{"compound": "GaPSeS3", "space_group": "P1", "method": "DFT-HSE06", "calculated minimum direct energy gap [eV]": 3.49, "calculated electronic band gap E_g with SOC included [eV]": 3.13}
{"compound": "NaHgRhF₆", "space_group": "P-31c, No. 163", "method": "DFT-HSE06", "calculated minimum direct energy gap [eV]": 3.40, "calculated electronic band gap E_g with SOC included [eV]": 3.26, "calculated SOC-corrected minimum direct gap [eV]": 3.30}
{"compound": "SrSbF7", "space_group": "P-1", "method": "DFT-HSE06", "calculated minimum direct energy gap [eV]": 6.25, "calculated electronic band gap E_g with SOC included [eV]": 6.25, "calculated SOC-corrected minimum direct gap [eV]": 6.25}
{"compound": "CsRbCdBr₄", "space_group": "P2₁/m, No. 11", "method": "DFT-HSE06", "calculated minimum direct energy gap [eV]": 4.39, "calculated electronic band gap E_g with SOC included [eV]": 4.32}
{"compound": "RbK₂OsO₄", "space_group": "I-4m2, No. 119", "method": "DFT-HSE06", "calculated minimum direct energy gap [eV]": 1.76}
{"compound": "Tl₃Tm₂ScTe₆", "space_group": "C2/m, No. 12", "method": "DFT-HSE06", "remark": "4f levels left out", "calculated minimum direct energy gap [eV]": 1.29}
{"compound": "C₁₂H₁₅N₃O", "space_group": "P-1, No. 2", "method": "DFT-HSE06", "calculated minimum direct energy gap [eV]": 4.43, "calculated electronic band gap E_g with SOC included [eV]": 4.41}
{"compound": "Fr₂AgScF₆", "space_group": "Fm-3m, No. 225", "method": "DFT-HSE06", "calculated minimum direct energy gap [eV]": 5.79, "calculated electronic band gap E_g with SOC included [eV]": 5.47, "calculated SOC-corrected minimum direct gap [eV]": 5.69}